Simulation summary

[the study of adsorption in HSE06 (starting from r2SCAN's structures)] TmPt9Sb2 (P-3m1), (0001) surface: HSE06 adsorption energy of H = -0.66 eV, HSE06 adsorption energy of S = -1.11 eV, HSE06 adsorption energy of H relative to that of S = 0.46 eV
[r2SCAN+rVV10] CrSe2 (P-3m1): interlayer slip barrier per unit area = 5.63 meV/Å^2, interlayer sliding barrier (at the harder gap if there are two) = 5.63 meV/Å^2
[r2SCAN+rVV10] orthorhombic AgHgOF (Cmcm): net magnetic moment μ = 0.00 μB per atom
[r2SCAN meta-GGA] rhombohedral Sc4C2SbHF (R3m): ΔE_f = -1.32 eV per atom
[r2SCAN meta-GGA] CsY6Au14 (P4/mmm): specific surface energy of the easiest face in its most favourable termination = 0.08 J m⁻², WF of the most easily formed facet in its most stable termination = 1.42 eV
[r2SCAN meta-GGA] rhombohedral barium bismuth oxide BaBiO3 (R-3): theoretical band gap = 1.62 eV
[r2SCAN meta-GGA] AuPaO4 (I4/mcm): ρ = 10.65 g/cc, energy relative to competing phases = 42 meV per atom, cohesion energy = 5.75 eV per atom
[HSE06 with spin-orbit coupling] cubic Cs2SiI6 (Fm-3m): theoretical band gap = 0.87 eV